With HSE06 hybrid DFT, we obtain for NaBO2 (space group I-42d) (remark: doubtful: it includes the strain energy of another functional's geometry) a formation energy of -2.29 eV per atom. As measured, NaBO2 (R-3c) has a formation enthalpy of -977 kJ/mol (298 K).